Calculated properties

| Formula | System | Theory | Remark | Result |
|---|---|---|---|---|
| gaseous RhBr2⁺ | triplet, cation of: rhodium dibromide | ωB97M-V//ωB97X-D3(BJ) | the singlet is spin-contaminated, so the true gap is probably about twice this; a ground state's spin is unsure | singlet energy relative to the triplet (without ZPE) 0.20 eV |
| amorphous InGaZnO$_{4}$ (a-InGaZnO$_{4}$) | O atom (bonded to 2 In and 1 Ga; 3.77 Å from the defect) at interstitial H (charge +1; as a hydroxyl; nearest metals Ga at 2.4 Å, Zn at 2.5 Å, In at 2.7 Å, Ga at 2.8 Å and In at 3.1 Å) | LAK on r²SCAN geometries | such values missed their lab check; a learned potential made the glass; the sign means little, as η is near 1 | ¹⁷O QCC (C_Q) 3.56 MHz |
| SiH3 adsorbed on Si-terminated tetragonal WSi2(112) | - | r²SCAN+rVV10//rev-vdW-DF2 | the same calculation in rev-vdW-DF2 missed its lab check; some starts fell apart, so it may be short-lived | formation energy relative to SiH$_{4}$(g) and H$_{2}$(g) -0.90 eV |
| non-crystalline In-Zn oxide of metal composition In:Zn = 1:1 | O atom (bonded to 3 In and 1 Zn at 2.15 to 2.22 Å), sample 4, generated by quenching, no defect introduced | HSE06 on r²SCAN geometries | such values missed their lab check; a learned potential made the glass | ¹⁷O QCC (C_Q) 1.69 MHz |